Computed values

r2SCAN run on Fe2 Sc1 Si2 in Pbcm finished: calculated direct band gap = 0.35 eV
HSE06 run on K3Sc(PO4)2 in P-3m1 finished: calculated direct band gap = 6.21 eV
HSE06 run on La1 Rb1 S4 Si1 in Pnma finished: calculated direct band gap = 3.79 eV
r2SCAN run on Ca3 Cs4 F10 in I4/mmm finished: calculated direct band gap = 7.33 eV